Computed values

At the HSE06 level, the neutral point defect V_Pt (site 3 of 4) in SrPt₄ZnSb (P1̄, no. 2) (42-atom supercell, elemental reference states) (remark: doubtful: it includes the strain energy of another functional's geometry) shows a defect formation energy of 2.42 eV.

At the revTPSS level, a two-dimensional crystal of MoTe₂ (P6̄m2, no. 187) (4 ML) (remark: doubtful) shows a conduction-band effective mass of 0.53 m_0.

At the HSE06+D3(BJ) level, the point defect Sb_Nb in Zr₃NbTe₈ (R3̄m, no. 166) (on 1 of 4 sublattice sites) shows a substitution energy of 1.72 eV.

At the r2SCAN+SOC level, the neutral point defect Zn_Nb in NbZn₂Ga (P4/mmm, no. 123) (32-atom supercell, elemental reference states) shows a defect formation energy of 2.62 eV.

According to PBEsol, Ag₃Cu₇ (R3̄m, no. 166) has a DOS near EF (about ±0.4 eV) of 0.290 states/eV per atom.

According to HSE12s, the (100) surface of Hf2RuSi2 (P4/mbm) (9.4 Å film) has a WF of 4.17 eV.

At the rev-vdW-DF2 level, the point defect Mo_Sc in ScZrN₂ (P4/mmm, no. 123) (on 1 of 8 sublattice sites) (remark: doubtful: it includes the strain energy of another functional's geometry) shows a substitution energy of 3.55 eV.

According to PBEsol, the point defect Fe_Al in CoPtNiAl (Cm, no. 8) (on 1 of 9 sublattice sites) has a substitution energy of 0.50 eV.

According to r2SCAN, the (001) surface plane of Pd₄Ag₅ (I4/mmm, no. 139) (6.0 Å slab) (remark: doubtful: the k-mesh, or the interpolation on it, may be too coarse) has a WF of 4.64 eV.

According to r2SCAN, a (110) surface slab of MgTiCuIn (~11 Å thick, outermost In replaced by Sn) has a calculated Eg of 0.00 eV.

At the HSE06 level, the point defect Bi_S (site 3 of 3) in CdS (R3m, no. 160) (on 1 of 12 sublattice sites) (remark: doubtful) shows a net magnetic moment of the simulation cell (spin only) of 1 μ_B.

According to HSE06, the point defect Sb_Se (next to 1 Cd and 3 Zn) in Cd₂Zn₅S₅Se₂ (R3m, no. 160) (with 12.5% antimony) (remark: doubtful: a missing or small moment may come from starting with too little spin, or none) has a calculated widest DOS gap near the Fermi level EF of 1.215 eV, a calculated ε(lowest unoccupied) − ε(highest occupied) of 0.000 eV, a net magnetic moment of the simulation cell (spin only) of 0.000 μ_B and a maximum local spin moment of 0.000 μ_B.

According to r2SCAN+D4, the (100) surface plane of InAl₅As₆ (C2, no. 5) (12.2 Å slab) has an ionisation energy of 5.56 eV.

According to HSE06, the neutral point defect Mn_Rh in Ca₂MnRh₃ (R3̄m, no. 166) (36-atom supercell, elemental reference states) (remark: doubtful: it includes the strain energy of another functional's geometry) has a defect formation energy of 0.93 eV.

At the HSE06 level, Ti₅Ni₇ (P3̄m1, no. 164) shows a DOS near EF (about ±0.4 eV) of 0.792 states/eV per atom.

According to PBEsol, a (010) surface slab of CaIr₂B₂ (ca. 9 Å thick) has a WF of 4.53 eV.

According to PBEsol, TiCr₃CuTe₈ (R3m, no. 160) has a V/N of 24.5 Å³/atom.

At the HSE12 level, the neutral point defect Hᵢ in TaMoRh₃Co₃ (P6̄m2, no. 187) (supercell of 24 atoms) shows a near-EF spin polarization of -17.07 %, a net magnetic moment of the simulation cell (spin only) of 15.54 μ_B and a maximum local spin moment of 2.001 μ_B.

According to HSE06, the (110) surface plane of ScPt₂In (P4/mmm, no. 123) (7.3 Å slab) has a calculated Eg of 0.00 eV.

At the r2SCAN level, the neutral point defect Mn_Ge in Mn₆Ge₂P (P6̄2m, no. 189) (supercell of 27 atoms) shows a DOS near EF (about ±0.4 eV) of 0.435 states/eV per atom, a near-EF spin polarization of -44.40 %, a net magnetic moment of the simulation cell (spin only) of 58.93 μ_B and a maximum local spin moment of 3.878 μ_B.

According to OFR2, the neutral point defect Cuᵢ in Sc₅Cu₂ (C2/c, no. 15) (supercell of 28 atoms) has a DOS near EF (about ±0.4 eV) of 0.967 states/eV per atom.

At the PET-OMat-S (machine-learned potential) level, a neutral Ti vacancy (site 3 of 3) in Ti3Nb2CN4 (I4mm) (50-atom cell, from the pure elements) shows a defect formation energy of 2.59 eV.

At the r2SCAN level, a two-dimensional crystal of Sn₂O₃ (R3̄, no. 148) (1L) shows an electron affinity χ of 2.44 eV.

At the HSE06 level, Ir₄P₅N₃ (P1, no. 1) shows an alloy formation enthalpy from the P21/c parent compounds IrN₂ and IrP₂ of 112.3 meV atom⁻¹.